1. diamond cubic silicon (Fd$\bar{3}$m, no. 227), interstitial nitrogen atom complexed with an interstitial oxygen atom, net spin moment: 0 μB for charge +1, 1 μB for charge 0: HISS + one-dimensional multiphonon theory with HSE06 coupling (remark: one charge is never the lowest (negative U); one vibration describes it poorly; from an extrapolated curve; other routes probably dominate; such values missed their lab check badly, and real capture can be far faster) electron capture cross section by direct multiphonon emission at 300 K for the defect in charge state +1 1.8e-16 cm²
2. clean Cu(111) surface, band of the symmetric Mo-Cl stretch of Cl bonded to Cu and Mo (one mode per cell) at the reacting site after the step MoOCl4 → MoOCl3* + Cl*, supercell cross-section 0.9 nm²: rev-vdW-DF2 (remark: such values missed their lab check in r2SCAN+rVV10; the product may have lower forms) wave number (harmonic) 306 1/cm
3. amorphous Ga2O3, O atom (bonded to 3 Ga; 3.60 Å from the defect) at an O vacancy holding one H (charge -1; as H on metal; the missing O was bonded to 3 Ga; nearest metals Ga at 2.0 Å, Ga at 2.0 Å, Ga at 2.6 Å, Ga at 2.7 Å and Ga at 3.0 Å): DFT (r2SCAN) (remark: not checked against measurements; a learned potential made the glass; metals trap two of the electrons; without the cell's charged background, about 0.2 eV higher per unit of positive charge; with the core hole its sign may differ) O 1s BE shift (initial state only) vs. mean O BE of the defect-free film -0.10 eV, initial-state O 1s core-level binding energy shift relative to the same atom in the defect-free structure -0.07 eV
4. O_i near the a-ZrO$_{2}$/a-SiO$_{2}$ interface, 0.4 Å inward from interface 1 in amorphous ZrO$_{2}$, bonded to 1 O + 1 Zr at q = +2 and to 1 Si + 1 Zr at q = -2: hybrid DFT (HSE06) (remark: one site in one model; includes a wider rearrangement of the stack; not converged with the cell's size; this method missed its lab check; includes rebonding) vertical transition level relative to the a-ZrO$_{2}$ valence band maximum, q = +1 → 0 3.44 eV, energy gained by relaxing the defect in charge state 0 from the geometry of charge state +1 2.12 eV, ΔQ = (Σ m$_{i}$ ΔR_i²)^½ between charge states +1 and 0 10.7 amu^½ Å
5. wurtzite ZnO (P63mc), B on O's site, charge +3, B relaxed off the site, like an interstitial beside a vacancy, no free-carrier scattering, 1e20 defects/cm³, averaged over directions: PBEsol (partly with r2SCAN force constants) + T-matrix and Boltzmann transport (remark: the same calculation in r2SCAN missed its lab check on dopants that give free carriers; the defect's scattering is probably a little low; from a small supercell, whose images affect the defect strongly; the force constants are rough) 200 K lattice thermal conductivity 24.4 W/m·K, 400 K lattice thermal conductivity 14.8 W/m·K, 600 K lattice thermal conductivity 10.7 W/m·K
6. S-doped monoclinic HfO$_{2}$ (P21/c) with S on 1.56% of anion sites, fully relaxed Hf$_{32}$O$_{63}$S supercell: DFT (LDA) (remark: not checked against measurements) total energy relative to the ferroelectric orthorhombic phase (Pca21) -51.5 meV per formula unit
7. (0001) surface of β-Si$_{3}$N$_{4}$ bearing 6.0 NH$_{2}$ and 6.0 NH per square nanometer, gain peak (mostly the bend of NH bonded to two Si) in the infrared difference spectrum (after less before, reacting groups only, field normal to the surface, 20 cm-1 line width) of the step N-H* + N-Hf(NH2)3* → (N)2Hf(NH2)2* + NH3 (earlier: HfCl4 binds at N-H and loses Cl as HCl, then NH3 replaces the grafted group's Cl with NH2, releasing HCl (three times)), supercell cross-section 1.5 nm²: r2SCAN+rVV10 (remark: not checked against measurements; the product may have lower forms) IR band strength gained per cell, quoted for a single line with the same peak height 11 km/mol
8. one Ta atom filling a monovacancy 5.2 Å beneath the Mo(111) surface: r2SCAN+rVV10 on rescaled rev-vdW-DF2 geometries (remark: the same calculation in rev-vdW-DF2 missed its lab check on pure metals) substitution energy of Ta for Mo relative to bulk Ta and bulk Mo -0.39 eV